With r2SCAN+rVV10, we obtain for the band of the antisymmetric deformation of CH3 bonded to N (12 modes per cell) at the reacting site after the step O-H* + HfCp(NMe2)3 → O-Hf(NMe2)3* + CpH on α-cristobalite SiO$_{2}$(101) surface with 4.9 single silanol groups per nm² (1.6 nm² cell) (remark: such values missed their lab check in r2SCAN+rVV10; the product may have lower forms) an ω$_{harm}$ (intensity-weighted mean) of 1479 cm^-1 and a vibrational wavenumber in the harmonic approximation with hydrogen exchanged for deuterium of 1065 cm^-1.
With PBEsol at r2SCAN's lattice, we obtain for the vacancy–hydrogen complex (V$_{Ge}$–H$_{i}$) in rutile GeO$_{2}$ (charge -3, Cs symmetry, local vibrational mode: the highest of 2, mainly a stretch of O-H) a mode frequency (harmonic) of 3158 cm^-1.
Calculations on the band of the C-H stretch of CH3 bonded to N (one mode per cell) at the reacting site after the step N-Hf(NH2)(NEtMe)2* + NH3 → N-Hf(NH2)2(NEtMe)* + HNEtMe (earlier: Hf(NEtMe)4 binds at N-H and loses NEtMe as HNEtMe, then NH3 replaces the grafted group's NEtMe with NH2, releasing HNEtMe) on NH$_{2}$/NH-terminated β-Si$_{3}$N$_{4}$(0001) (6.0 NH$_{2}$ nm⁻², 6.0 NH nm⁻²) (1.5 nm² cell) with r2SCAN+rVV10 (remark: such values missed their lab check in r2SCAN+rVV10; the product may have lower forms) yield a harmonic normal-mode frequency of 2957 cm^-1, an anharmonic wavenumber estimated from a Morse potential of 2828 cm^-1 and a vibrational wavenumber in the harmonic approximation with hydrogen exchanged for deuterium of 2185 cm^-1.
With r²SCAN, we obtain for Be on In's site next to a vacancy of P in zinc-blende InP (F-43m) (charge 0, Cs symmetry, local vibrational mode: the 3rd highest of 9) (remark: less sure, as it changed much with one k-point; may lie within the host's longitudinal optical band) a mode frequency (harmonic) of 347 cm^-1.
With HSE06 at r2SCAN's lattice, we obtain for the hafnium–hydrogen complex (Hf$_{Y}$–H$_{i}$) in cubic Y$_{2}$O$_{3}$ (charge -1, C1 symmetry, local vibrational mode: the 3rd highest of 3) a mode frequency (harmonic) of 941 cm^-1.
Calculations on the phosphorus–silicon complex (P$_{Si}$–Si$_{Hf}$) in HfSiO$_{4}$ (I4$_{1}$/amd) (charge -1, C1 symmetry, local vibrational mode: the only one, mainly a stretch of O-P) with PBEsol at r2SCAN's lattice (remark: its lab check passed, but had no case like this; may lie within the host's longitudinal optical band) yield a mode frequency (harmonic) of 1144 cm^-1.
Calculations on the band of the Si-O stretch of O bonded to two Hf and Si (mixed with the symmetric N-C stretch of CH3 bonded to N; one mode per cell) at the reacting site after the step SiMe2(NMe2)2 → SiMe2(NMe2)* + NMe2* on HfO$_{2}$($\bar{1}$11) (monoclinic, clean surface) (1.3 nm² cell) with PBEsol (remark: such values missed their lab check in r2SCAN+rVV10; the product may have lower forms) yield a harmonic normal-mode frequency of 951 cm^-1.
Calculations on the band of the skeletal bend at N bonded to two C and two Ga (mixed with the Ga-N stretch of N bonded to two C and two Ga; skeletal bend at Ga bonded to N and three O; one mode per cell) at the reacting site after the step SiMe3(NMe2) → SiMe3* + NMe2* on bare β-Ga2O3(010) (1.4 nm² cell) with r2SCAN+rVV10 (remark: such values missed their lab check in r2SCAN+rVV10; the product may have lower forms) yield a harmonic normal-mode frequency of 525 cm^-1 and a vibrational wavenumber in the harmonic approximation with hydrogen exchanged for deuterium of 475 cm^-1.